DFT results

DFT-HSE06 predicts that the point defect Tl_{Al} in TiNi2Al (P63/mmc, #194) (1 of 8 replaced) has a density of states within about 0.4 eV of the Fermi level of 0.494 states/eV per atom.

DFT-PBEsol predicts that Y6RhZn5 (C2/m, #12) has a density of states within about 0.4 eV of the Fermi level of 0.695 states/eV per atom.

DFT-PBEsol predicts that LaCu4AsP2 (P4/nmm, #129) has a density of states within about 0.4 eV of the Fermi level of 0.188 states/eV per atom.

r2SCAN+SOC gives the point defect Mo_{Ti} (site 3 of 3) in MgTi5N6 (C2/m, #12) (1 of 15 replaced) a density of states within about 0.4 eV of the Fermi level of 0.300 states/eV per atom.

DFT-r2SCAN predicts that the point defect Cl_{S} in CsYbS2 (P63/mmc, #194) (1 of 16 replaced) (remark: doubtful) has a density of states within about 0.4 eV of the Fermi level of 2.907 states/eV per atom.

DFT-r2SCAN predicts that the point defect Ag_{Pd} (site 3 of 3) in Pd5In6 (C2/m, #12) (1 of 15 replaced) has a density of states within about 0.4 eV of the Fermi level of 0.309 states/eV per atom.

r2SCAN+SOC predicts that the point defect Ag_{Pd} in SrPd4In6 (I-42m, #121) (1 of 12 replaced) has a density of states within about 0.4 eV of the Fermi level of 0.408 states/eV per atom.

DFT-PBEsol gives Sn3Ge7Si6 (Cm) a density of states within about 0.4 eV of the Fermi level of 0.082 states/eV per atom.

TASK gives the neutral point defect V_{Ti} in TiAl7 (Fm-3m, #225) (calculated in a cell of 32 atoms) a density of states within about 0.4 eV of the Fermi level of 0.444 states/eV per atom.

r2SCAN+rVV10 predicts that the neutral point defect B_{i} in W3CoB3 (Cmcm, #63) (calculated in a cell of 42 atoms) has a density of states within about 0.4 eV of the Fermi level of 0.365 states/eV per atom.

vdW-DF-cx predicts that the point defect Sn_{In} (14-fold site) in Ca4MgIn3 (R-3m, #166) (1 of 12 replaced) has a density of states within about 0.4 eV of the Fermi level of 0.470 states/eV per atom.

DFT-HSE06 predicts that SrCa2YPd (P4/mmm, #123) has a density of states within about 0.4 eV of the Fermi level of 0.732 states/eV per atom.

DFT-PBEsol predicts that Ba2SrPt7B2 (C2/m) has a density of states within about 0.4 eV of the Fermi level of 0.248 states/eV per atom.

DFT-r2SCAN predicts that the neutral point defect V_{Ga} in GdCo3Ga2 (P6/mmm, #191) (calculated in a cell of 36 atoms) has a density of states within about 0.4 eV of the Fermi level of 0.705 states/eV per atom, a spin polarisation near the Fermi level of -32.86 %, a net spin moment of the cell of 62.83 μB and a largest spin moment on one atom of 6.901 μB.

r2SCAN+SOC gives the point defect Pb_{Nb} in Z phase (NbCrN) (1 of 8 replaced) a density of states within about 0.4 eV of the Fermi level of 0.432 states/eV per atom.

optB88-vdW predicts that TiPt2S2Se4 (P-3m1, #164) has a density of states within about 0.4 eV of the Fermi level of 0.356 states/eV per atom.

DFT-r2SCAN gives a neutral Ga interstitial in Au3GaAl2 (P21/m) (24-atom cell) a density of states within about 0.4 eV of the Fermi level of 0.214 states/eV per atom.

DFT-r2SCAN gives Co3Pt3Cu (R3m, #160) a density of states within about 0.4 eV of the Fermi level of 0.853 states/eV per atom, a spin polarisation near the Fermi level of -60.32 % and a largest spin moment on one atom of 2.121 μB.

DFT-r2SCAN gives the neutral point defect Sc_{Al} (next to 3 Al, 12 Fe and 1 Sc) in ScFe8Al3 (P3m1, #156) (calculated in a cell of 36 atoms) a density of states within about 0.4 eV of the Fermi level of 0.675 states/eV per atom, a spin polarisation near the Fermi level of -31.10 %, a net spin moment of the cell of 52.79 μB and a largest spin moment on one atom of 2.511 μB.

DFT-r2SCAN gives the neutral point defect V_{C} in a sheet of Ti2CF2 (calculated in a cell of 45 atoms) a density of states within about 0.4 eV of the Fermi level of 0.399 states/eV per atom.

DFT-r2SCAN predicts that the neutral point defect V_{Ge} in Sc2RhGeSi (C2/m, #12) (calculated in a cell of 30 atoms) has a density of states within about 0.4 eV of the Fermi level of 0.601 states/eV per atom.

AM05 predicts that a neutral Fe-on-La antisite in La2FeZnO6 (R-3) (40-atom cell) has a density of states within about 0.4 eV of the Fermi level of 0.429 states/eV per atom, a spin polarisation near the Fermi level of -77.91 %, a net spin moment of the cell of 12.96 μB and a largest spin moment on one atom of 3.809 μB.

BEEF-vdW predicts that SrPdZnGe2 (I-4m2, #119) has a density of states within about 0.4 eV of the Fermi level of 0.338 states/eV per atom.

optB86b-vdW predicts that the point defect Al_{Zn} in V7Zn (R-3m, #166) (1 of 4 replaced) has a density of states within about 0.4 eV of the Fermi level of 1.252 states/eV per atom.